[PBE+D3(BJ)] YI3 (space group C2/m): mean distance from the I site to its 2 nearest neighbours = 3.018 Å